Crystal, Space group, Case, Method, Remark, Result
free-standing 6-cation-layer (0001) slab of hexagonal P-3m1 La2O3, -, "p(2×2), bare surfaces, 1 Y_La per 53 Å² cell in the first subsurface cation layer, hkl on a = 3.9, b = 3.9, c = 6.1 Å", r²SCAN+rVV10, not checked against measurements, solution energy (taking up bixbyite Y2O3 and giving off hexagonal La2O3) 0.230 eV per Y; change in vacuum-level discontinuity on dopant incorporation (surface near the dopants minus remote surface) 0.02 eV
oxidation of the In–P bond in the InP cluster model In(OH)2(H2O)-PH2 by H2O2 in aqueous solution, -, "oxidation via a stepwise pathway, no additional explicit solvent water, etchant at 1 M", r²SCAN-D4/SMD//B3LYP-D4, this method missed its lab check; includes the metal's uptake of water; the metal may hold too few waters, ΔG(separated reactants → product complex) at 25 °C -319.4 kJ mol⁻¹
amorphous ternary oxide containing gallium and zinc in a mole ratio of 5 to 1, -, "O atom (bonded to 1 Ga and 2 Zn; 3.07 Å from the defect) at interstitial H (charge +1; as a hydroxyl; nearest metals Ga at 2.3 Å, Zn at 2.3 Å, Ga at 2.6 Å, Ga at 2.7 Å and Ga at 2.8 Å)", HSE06 on r²SCAN geometries, such values missed their lab check; a learned potential made the glass; includes a lasting rearrangement of the glass, ¹⁷O NMR quadrupolar coupling parameter C_Q 5.75 MHz
free-standing (101) slab of nonpolar orthorhombic (Pbcn) Hf0.5Zr0.5O2 with 8 cation layers, -, "indices defined for lattice constants 4.9, 5.7, 5.2 Å, hafnium and zirconium occupying alternate planes, double-sided adsorption with 3 H2O per side in a 41 Å² cell", r²SCAN on r²SCAN+rVV10 geometries, not checked against measurements, "relative energy (references: bulk monoclinic P21/c and free H2O, 0 K) 71.5 meV per cation; total energy of the corresponding bulk phase relative to the bulk m-phase (P21/c) 107.4 meV per cation"
Ni interstitial in a-La2Si2O7, -, "net charge +2, mean of per-cell minimum-energy sites", r2SCAN, this method missed its lab check; a learned potential made the glass, nearest-neighbour distance from Ni 1.88 Å
clean m-HfO2(001), -, "C atom (in C6H15O3Si; bonded to 2 H, O and C; C-O 1.45 Å, C-C 1.51 Å; one of 2 alike) of reacted Si(OEt)4 (split into C6H15O3Si (on Hf and O) and C2H5O (on Hf)), adsorbed at an areal density of 0.95/nm²", PBEsol ΔSCF on r²SCAN+rVV10 geometries, "its lab check passed, but had no case like this; the surface is metastable, as it has a lower form; other products may be lower", "C 1s binding energy (referenced to the vacuum level of the adsorbate-free surface, calibrated to one measured line) 292.61 eV"
"free-standing ZrO2 slab (parent phase: antipolar orthorhombic Pbca, orientation: (001), cation layers: 6)", -, "indices referred to a 10.1 × 5.3 × 5.1 Å cell, clean surfaces, 1 Sr substituting for Zr and 1 O vacancy per 53 Å² surface cell, dopants in the second cation layer from the surface", LDA on r²SCAN+rVV10 geometries, the same calculation in r2SCAN+rVV10 missed its lab check; includes a lasting rearrangement of the host; the doped film is only metastable with the dopants in the middle; includes a rearrangement of a face with the dopants in the middle, "Sr segregation energy relative to the central layer of the film, negative for favorable segregation -1.064 eV per Sr"
h-BN, -, "B-site Be next to a vacancy on the B sublattice (BeB–VB), defect charge -1, spin quantum number S = 1/2, quasi-C1 symmetry, lattice fixed at experiment", r²SCAN on HSE06 geometries, -, sum of B atomic spin populations 0.02 electrons; sum of Be atomic spin populations 0.00 electrons; sum of N atomic spin populations 0.98 electrons
SiO2/4H-SiC (polar faces), -, C atom (bonded to 1 H at 1.09 Å and 3 Si at 1.85 to 1.86 Å; bonded to the added H; 3.9 Å into the 4H-SiC from the interface at the Si face (0001) of 4H-SiC) at a Si vacancy with added 2 H (charge -1; spin moment 1 μB; 3.4 Å into the 4H-SiC from the interface at the Si face (0001) of 4H-SiC) in a stack, PBEsol ΔSCF on HSE06 geometries, atoms' shifts narrowly missed their lab check; one small model of the interface; the mean of any spin-split line, C 1s BE shift (reference: mean peak position inside defect-free 4H-SiC) -0.56 eV
β-Si3N4, -, "Si-site C next to Si-site Ti (CSi–TiSi), ground-state structure at each charge state q", DD-r²SCAN, the supercell may bias an open shell's anisotropy; not checked against measurements, "∂E^f/∂ε_biax, (001) plane, tensile ε > 0, q = -1, EF = VBM -179 meV/%; rate of change of the formation energy with uniaxial-stress tensile strain along [100], q = -1, Fermi energy at the valence band edge, lowest value over orientations -190 meV/%; formation energy change per unit tensile strain under [100] uniaxial stress, highest value over orientations, q = -1, EF at the valence band maximum 49 meV/%"
(11-20)-plane 180° domain wall of wz-CuBr, -, "{11-20} inversion domain boundary, biaxially strained by -3% in the plane normal to [0001]", LDA on r²SCAN+rVV10 geometries, not checked against measurements; the functionals may have ended in unlike forms of the wall; a lower form on the path isn't counted, DW energy -16.4 mJ/m²
hexagonal SiC, "P63mc, hexagonal", "mode I cleavage on (01-12), 4H polytype, a corrugated cut whose sides interlock by 0.10 Å, with C outermost on one side and Si on the other", r²SCAN+rVV10 on r²SCAN geometries, not checked against measurements; may depend on the slab's thickness, ideal work of separation W_sep to create two unrelaxed surfaces 9.39 J/m²
single silver atom on the (10-10) face of ruthenium, -, -, transition-state theory on RPBE with PBEsol's prefactor, the same calculation in r2SCAN+rVV10 missed its lab check on barriers; the program warned about an electronic state; the slab's magnetism may be an artefact, single-path hopping rate in the second most favourable direction at 25 °C 51000 s⁻¹; single-path hopping rate in the second most favourable direction at 100 °C 1.7e+06 s⁻¹; single-path hopping rate in the second most favourable direction at 250 °C 9e+07 s⁻¹; single-path hopping rate in the second most favourable direction at 400 °C 8.2e+08 s⁻¹
"otherwise clean Si(001)-2×1, strained by +3.0% in its plane", -, "reaction SiH3* → SiH2* + H* (decomposition of an adsorbed fragment; the group's H moves to a surface Si atom that is two bonds from its site) at the two atoms of one dimer (Si-SiH3 and Si-H), 2.51 nm² cell", r²SCAN+rVV10, this method missed its lab check on barriers; a bare dimer is flat rather than buckled in some state; a spin crossing wasn't calculated; on this stretched face a flat dimer may be lower, reaction barrier referenced to the starting point of the path 0.86 eV
GaN, -, "Ga-site Ca next to Ga-site Mn (CaGa–MnGa), M_tot = 2 μ_B at q = +1, M_tot = 3 μ_B at q = 0", r2SCAN, such values missed their lab check, photoluminescence linewidth at 0 K for recombination of a conduction-band electron with the defect in charge state +1 0.47 eV
uncoated RuAl(110) substrate, -, "ordered monolayer of the phosphonic acid C11H25O4P (R-PO(OH)2 → RPO3H* + ½ H2, R = 11-hydroxyundecyl)", rev-vdW-DF2, this kind of calculation missed its lab check; r2SCAN+rVV10's magnetism here may be an artefact, grafting density σ with the lower energy per molecule (tested at 3.19 and 3.99) 3.19 molecules/nm²
hexagonal La2O3, "P-3m1, trigonal", "La-site Si (SiLa), charge 0, spin 1/2, about Cs symmetry, nucleus: La with 7 O at 2.39 to 2.85 Å, with the most spin, mean of 2 alike", PBEsol on HSE06 geometries, this charge is never the stable one; probably depends on the cell's size, N↑ − N↓ in the atom's Voronoi cell 0.120 electrons
Re, P63/mmc, "Li migration by the vacancy mechanism, on Re's site, paired with a vacancy of Re", r2SCAN, -, Bader atomic charge of lithium in the transition-state configuration 0.82 e; transition-state lithium magnetic moment 0 Bohr magnetons; transition-state relaxation volume -6.1 Å3; nearest lithium-rhenium distance at the transition state 2.50 Å
β-Ga2O3, -, "O-site N next to Ga-site Zr (NO–ZrGa), ground-state structure at each charge state q", DD-r²SCAN, the pair may not be bound; not checked against measurements, "relaxation volume in charge state +1 with the Fermi level at the valence band maximum 10.6 Å3; V_rel (q = +1, EF = CBM) 17.8 Å3"
amorphous Ga-Zn oxide (Ga:Zn = 1:2), -, "O atom (bonded to 1 Ga and 3 Zn; 3.84 Å from the defect) at interstitial H (charge +1; as a hydroxyl; nearest metals Ga at 2.2 Å, Ga at 2.4 Å, Zn at 2.5 Å, Zn at 2.7 Å and Zn at 2.9 Å)", r2SCAN, "not checked against measurements; a learned potential made the glass; without the cell's charged background, about 0.2 eV higher per unit of positive charge; with the core hole its sign may differ", "O 1s binding energy shift without final-state effects, relative to the O average in the defect-free film -0.05 eV; initial-state contribution to the O 1s binding energy shift, referenced to the same atom with no defect present 0.18 eV"
a-SiO2 with 4.1 surface OH sites per nm², -, "band of the torsion of CH3 bonded to N (mixed with the antisymmetric Hf-N stretch of N bonded to two C and Hf; rock of CH3 bonded to N; one mode per cell) at the reacting site before the step O-H* + O-Hf(C5H5)(NMe2)2* → (O)2Hf(C5H5)(NMe2)* + HNMe2 (earlier: HfCp(NMe2)3 binds at O-H and loses NMe2 as HNMe2), computational cell 1.5 nm² in area", r²SCAN+rVV10, "such values missed their lab check in r2SCAN+rVV10; one small patch, and a learned potential made the glass", wave number (harmonic) 341 cm^-1; harmonic frequency with H replaced by D 299 cm^-1
"amorphous mixed oxide of indium, gallium and zinc in the atomic proportions 2:1:2", -, "In atom (bonded to 6 O; 3.81 Å from the defect) at interstitial H (charge -1; as a hydroxyl; nearest metals Zn at 2.6 Å, Zn at 2.7 Å, In at 2.7 Å, Ga at 3.0 Å and Zn at 3.2 Å)", r2SCAN, "such values missed their lab check, which had only other elements; a learned potential made the glass; it may ionize in a larger cell; metals trap two of the electrons, and in HSE06 such forms are almost never as stable as charge +1; includes a lasting rearrangement of the glass; the sign means little, as η is near 1", nuclear quadrupole interaction constant C_Q(¹¹⁵In) 224 MHz; asymmetry parameter η of the electric field gradient tensor 0.92
amorphous ternary oxide containing indium and zinc in a mole ratio of 2 to 1, -, "O atom (bonded to 2 In and 2 Zn; 3.24 Å from the defect) at an O vacancy (charge 0; the missing O was bonded to 3 In; nearest metals In at 1.9 Å, In at 2.0 Å, In at 2.5 Å, Zn at 3.0 Å and Zn at 3.1 Å)", LAK on r²SCAN geometries, such values missed their lab check; a learned potential made the glass, ¹⁷O NMR quadrupolar coupling parameter C_Q -2.50 MHz
the reaction Co(Me-amd)2(g) + 21/10 (CH3)3CNH2(g) → Co(s) + 21/10 CH3C(CH2)NH2(g) + 14/5 CHCNH2(g) + 3/5 N2(g) + 9/2 CH4(g), -, "Me-amd: N,N'-dimethylacetamidinate", r²SCAN+rVV10//rev-vdW-DF2, "this method missed its lab check, putting depositions too far uphill", "reaction energy from total electronic energies 6.50 eV; thermodynamic driving force as ΔG of reaction at 200 °C, each gas at 1 bar 0.78 eV; thermodynamic driving force as ΔG of reaction at 300 °C, each gas at 1 bar -0.28 eV; thermodynamic driving force as ΔG of reaction at 400 °C, each gas at 1 bar -1.33 eV"